Computed values

[GGA-PBEsol] tetragonal Hf4FePt (space group P4/mcc, tetragonal), neutral O interstitial, 24-atom supercell, elemental reference states: formation energy = -4.29 eV
[r²SCAN] triclinic Ca2CrN3 (space group P-1, triclinic), (100) face, film 9.4 angstroms in thickness: electron affinity (EA) = 1.75 eV
[GGA-PBEsol] tetragonal LaScPt2 (space group P4/mmm, tetragonal): computed band gap = 0.00 eV
[SevenNet-l3i5 (machine-learned potential)] monoclinic Sc2In2GaN5 (space group C2/m, monoclinic), (110) face, film 12.1 angstroms in thickness: γ_surf = 1.44 J m-2